At the r²SCAN level, TaRe2C2 (space group R-3m) shows an enthalpy of formation of -0.2 eV per atom.
At the r2SCAN+rVV10 level, (ClO2)Sc4Ge4OF27 (space group P1) shows an enthalpy of formation of -3.0 eV per atom.
According to HSE, Ca6Pd5RhF24 (space group Fmmm) has an enthalpy of formation of -2.8 eV per atom.
At the r2SCAN+rVV10 level, VCo3P3 (space group Pbam) (no spin) shows an enthalpy of formation of -0.5 eV per atom.
At the r2SCAN+U level, Ca4TiO5 (space group C2/m) shows an enthalpy of formation of -3.1 eV per atom.
According to r2SCAN+rVV10, vanadium monoselenide (space group P6_3/mmc) has an enthalpy of formation of -1.1 eV per atom.
At the r2SCAN+rVV10 level, Ni4AgZn4Al (space group P4/m) shows an enthalpy of formation of -0.3 eV per atom.
According to r²SCAN, MnFe2Pd (space group P4/mmm) has an enthalpy of formation of -0.1 eV per atom.
At the r²SCAN level, NiPd2Ag (space group P4/mmm) shows an enthalpy of formation of 0.0 eV per atom.
According to r2SCANh, indium(III) telluride (space group P6_122) has an enthalpy of formation of -0.5 eV per atom. Experimentally, In2Te3 (β, F-43m) has a formation enthalpy of -199 kJ/mol.
At the r²SCAN level, InReO4 (space group I4_1md) shows an enthalpy of formation of -1.7 eV per atom.
At the r2SCAN+rVV10 level, Ag2S2O5 (space group P1) shows an enthalpy of formation of -1.0 eV per atom.
According to r2SCAN+U, NiAu2ZrO4 (space group Pm) has an enthalpy of formation of -1.7 eV per atom.
At the r²SCAN level, ScNi4Si2 (space group P4_2/mnm) shows an enthalpy of formation of -0.7 eV per atom.
At the r²SCAN level, Sc2WC2 (space group C2/c) shows an enthalpy of formation of -0.6 eV per atom.
According to r2SCAN+U, Ti3RuO8 (space group Cm) has an enthalpy of formation of -2.8 eV per atom.
At the r²SCAN level, chrisstanleyite (Ag2Pd3Se4) shows an enthalpy of formation of -0.3 eV per atom.
According to r2SCAN+rVV10, MoAu5P4 (space group P-1) has an enthalpy of formation of 0.0 eV per atom.
At the r²SCAN level, VFeP (space group Pnma) shows an enthalpy of formation of -0.7 eV per atom.
At the r2SCAN+rVV10 level, CdAl3Sb5 (space group P-4) shows an enthalpy of formation of -0.1 eV per atom.
At the r2SCAN+rVV10 level, BaCaIn4Bi2Sb2 (space group R-3m) shows an enthalpy of formation of -0.5 eV per atom.
At the r2SCAN+rVV10 level, Cd4As2IBr (space group I-42m) shows an enthalpy of formation of -0.4 eV per atom.
At the r²SCAN level, La6Gd2O11 (space group Pm) shows an enthalpy of formation of -3.5 eV per atom.
At the r²SCAN level, TaGe9 (space group Cmcm) shows an enthalpy of formation of 0.0 eV per atom.